FrCoTaO2F4 [C2, #5]; r2SCAN+U; average spin moment per Co atom including induced moments 3 Bohr magnetons
Zr2V3Ni [R-3m, #166]; DFT (r2SCAN) (remark: With all its spins parallel, the crystal lies 1.5 meV per spin above this order in r2SCAN, which is far less than in the model. So its spins don't follow the model, and none of these values can be relied on); average spin moment per V atom including induced moments 0.41 Bohr magnetons
Cs3Cr2Cl7 [I4/mmm, #139]; DFT (r2SCAN); average spin moment per Cr atom including induced moments 4 Bohr magnetons
Zn2Fe(PO4)2 [P-1]; r2SCAN+U; average spin moment per Fe atom including induced moments 4 Bohr magnetons
CoPdP2O7 [C2]; r2SCAN+U; average spin moment per Co atom including induced moments 3 Bohr magnetons
Y3Sc2Ge3 [P63/mcm, #193]; DFT (r2SCAN); average spin moment per Sc atom including induced moments 0.35 Bohr magnetons
SrNbV2O8 [P-3m1, #164]; DFT (r2SCAN); average spin moment per Nb atom including induced moments 0.47 Bohr magnetons; average spin moment per V atom including induced moments 0.26 Bohr magnetons
LaCrIrO6 [P-31c]; DFT (r2SCAN); average spin moment per Cr atom including induced moments 2.32 Bohr magnetons; average spin moment per Ir atom including induced moments 2.27 Bohr magnetons
Ca2LaRuO6 [Pc, #7]; DFT (r2SCAN); average spin moment per Ru atom including induced moments 3 Bohr magnetons
AgMg2WO6 [P21/c, #14]; DFT (r2SCAN); average spin moment per Ag atom including induced moments 0.87 Bohr magnetons
TlFe2Br6Cl2 [P-3, #147]; r2SCAN+U+rVV10; average spin moment per Fe atom including induced moments 4.5 Bohr magnetons
RbMnTiCl6 [C2/c, #15]; r2SCAN+U+rVV10; average spin moment per Mn atom including induced moments 5 Bohr magnetons; average spin moment per Ti atom including induced moments 1 Bohr magnetons
NiRuIr4 [Pmmm, #47]; DFT (r2SCAN); average spin moment per Ni atom including induced moments 0.41 Bohr magnetons
Ba3IrO7 [P4/mbm, #127]; DFT (r2SCAN); average spin moment per Ir atom including induced moments 0.99 Bohr magnetons
Y2CoPdO6 [P21/c, #14]; r2SCAN+U; average spin moment per Co atom including induced moments 3 Bohr magnetons
Ca2MnSbO6 [P21/m, #11]; r2SCAN+U; average spin moment per Mn atom including induced moments 4 Bohr magnetons